* LiBeAs in P63/mmc, on the lattice of LiBeSb: LDA calculated E_g (direct) 1.682 eV